{"compound": "(110) La3 Nb1 O7 surface", "space_group": "Cmcm", "method": "r2SCAN", "surface formation energy [J m⁻²]": 0.95}
{"compound": "CuO2", "space_group": "Pbca", "system": "(001) surface", "method": "r²SCAN+U", "surface formation energy [J m⁻²]": 0.29}
{"compound": "Cl8 K2 Mg3", "space_group": "R-3m", "method": "r²SCAN+rVV10", "ρ [g/cc]": 2.14, "cohesive energy [eV atom⁻¹]": 3.62}
{"compound": "(001) Nb18 O19 surface", "space_group": "P4/mmm", "method": "RPBE", "energy of nitrogen adsorption with the revised Perdew–Burke–Ernzerhof (RPBE) functional [eV]": -1.96}
{"compound": "Cd4 La23 Pt7", "space_group": "P63mc", "method": "r2SCAN", "formation enthalpy [eV atom⁻¹]": -0.68}
{"compound": "BaZnAsF", "space_group": "P4/nmm", "method": "HSE06", "computed E_gap [eV]": 1.00}
{"compound": "As20 Ga25 K9", "space_group": "P-43m", "method": "HSE06", "computed E_gap [eV]": 0.71}
{"compound": "Ca2 Cd1 O3", "space_group": "Fddd", "method": "r²SCAN+rVV10", "magnetization M [μB/atom]": 0.00}